{"compound": "rhombohedral BiSbSeTe2", "space_group": "R3m", "system": "isolated sheet, 1-layer-thick film", "method": "PBE+D3(BJ)", "energy of cleavage [J m⁻²]": 0.44}
{"compound": "InGa2Al2N5", "space_group": "Cm", "system": "neutral N vacancy (next to 3 Ga and 1 In), 30-atom cell, from the pure elements", "method": "DFT-PBEsol", "remark": "doubtful: it relaxed to a cell whose proportions differ from the given one's by over 8%", "formation energy [eV]": 3.20}
{"compound": "chalcopyrite GaCuTe2", "system": "(110)-oriented surface, slab thickness = 8.5 Å", "method": "WC", "remark": "doubtful: it includes the strain energy of another functional's geometry", "surface energy [J m⁻²]": 0.42}
{"compound": "AlN", "system": "(10-10)-oriented surface, slab thickness = 10.8 Å", "method": "DFT-PBEsol", "valence band maximum below the vacuum level [eV]": 5.73, "lab value": "AlN (P63mc): ionisation energy 9.5 eV (air-exposed epitaxial film, unchanged after sputter and anneal, synchrotron ARUPS)"}
{"compound": "rhombohedral ordered InP0.5Sb0.5", "space_group": "R3m", "method": "DFT-PBE", "remark": "doubtful", "mean density of states in a window of roughly ±0.2 eV centred on EF [states/eV per atom]": 0.047}
{"compound": "GeSnC2", "space_group": "R3m", "system": "(11-20) surface, 6.8 Å film", "method": "DFT-PBEsol", "mean density of states in a window of roughly ±0.2 eV centred on EF [states/eV per atom]": 0.179}
{"compound": "tetragonal ZnPbO2", "space_group": "P4mm", "method": "r2SCAN+rVV10", "remark": "doubtful", "cell parameter along the c axis [Å]": 4.118}
{"compound": "B2 CoAl", "space_group": "Pm-3m", "system": "(110) surface, 10.0 Å film", "method": "DFT-PBEsol", "mean density of states in a window of roughly ±0.2 eV centred on EF [states/eV per atom]": 0.605}